DFT results

formula; symmetry; system; method; remark; highest-frequency Γ mode without LO–TO splitting [cm⁻¹]
MgHg4STe4; Imm2, no. 44; uniaxial strain ∥ [001]: -2%; MACE-MPA-0 (machine-learned potential); without LO-TO splitting; 255
Ta2Cu; I4/mmm; -; AM05; without LO-TO splitting; 207
MgYAuGa; F-43m, no. 216; uniaxial strain ∥ [110]: +2%; HSE06; without LO-TO splitting; 215
ZrGaAl2; I4/mmm; at 15 GPa; rVV10; without LO-TO splitting; 351